First-principles data

compound & symmetry & system & measured & functional & remark & bulk resistivity at room temperature [μΩ·cm] \\
\hline
Au6In & P4/mmm & - & - & PBEsol & - & 11.6 \\
SrMgZn$_2$Si$_2$ & P$\bar{3}$m1, #164 & - & - & r2SCAN & doubtful & 74.9 \\
BaAuGe$_2$ & R$\bar{3}$m, #166 & - & - & r2SCAN & - & 32.0 \\
Hf$_2$Zr$_2$N$_3$ & I4/mmm, #139 & - & - & PBEsol & - & 31.5 \\
W2IrRh & Pmm2 & - & - & r2SCAN & - & 13.0 \\
W$_2$NbMo$_5$ & C2/m, #12 & - & - & r2SCAN & - & 4.8 \\
Zr$_6$InSi & Pm$\bar{3}$, #200 & - & - & r2SCAN & doubtful & 114.8 \\
ZnAg & R$\bar{3}$m, #166 & - & ZnAg (phase not stated): resistivity 6.2 μΩ cm (298 K) & PBEsol & - & 5.5 \\
HfNbMo & Imma & - & - & r2SCAN & - & 24.4 \\
Rh$_2$Ga$_2$Ge & P$\bar{3}$m1, #164 & - & - & PBEsol & - & 30.6 \\
TiAl$_2$ & P6$_3$/mmc, #194 & - & - & r2SCAN & doubtful & 28.9 \\
LaSiAl$_3$ & I4mm, #107 & keeping the LaGaAl$_3$ lattice & - & PBEsol & - & 27.5 \\
Sc$_3$AlC & Cmmm, #65 & keeping the Sc$_3$AlO lattice & - & PBEsol & doubtful & 80.3 \\
W$_2$NbCN$_2$ & Imm2, #44 & - & - & r2SCAN & - & 26.9 \\
ordered Ti$_{0.5}$Hf$_{0.5}$Ga$_{3}$ & P4/mmm & using the ScHfGa$_{6}$ cell parameters & - & PBEsol & - & 21.3 \\
Hf$_2$PdSb$_3$ & P$\bar{4}$m2, #115 & - & - & r2SCAN & - & 42.5 \\
TiAgIn & P63/mmc & - & - & r2SCAN & doubtful: a missing or small moment may come from starting with too little spin, or none & 42.2 \\
TiVInC & P$\bar{3}$m1, #164 & - & - & r2SCAN & - & 47.7 \\
ZrV$_2$B$_6$ & P6/mmm, #191 & - & - & PBEsol & - & 10.3 \\
SrCuSi & P$\bar{6}$m2, #187 & keeping the SrGaSi lattice & - & PBEsol & - & 22.6 \\
Ag$_2$PtCu$_2$Al$_3$ & Cmm2, #35 & keeping the Ir$_2$PtCu$_2$Al$_3$ lattice & - & PBEsol & - & 9.1 \\
Cu$_2$GaAl$_3$ & P$\bar{4}$m2, #115 & - & - & PBEsol & - & 4.6 \\
Ti$_3$C$_2$Sn MAX phase & - & - & - & PBEsol & - & 14.3 \\
Ti6AgTe2 & P-62m & - & - & PBEsol & - & 75.8 \\